Computed values

Compound, Space group, Theory, Remark, Result
Sn4Si3GeSe12, P1, r2SCAN+rVV10, -, hole conductivity effective mass (directional harmonic mean) 0.656 m0; ω_max(Γ) of the simulation cell 474.9 cm^-1; formation energy referenced to the P21/c phases of SnGeSe3 and SnSiSe3 0.994 meV per atom
Cu2InGaSe3S, Cm, LDA, doubtful: it includes the strain energy of another functional's geometry, formation energy per atom -0.4 eV atom⁻¹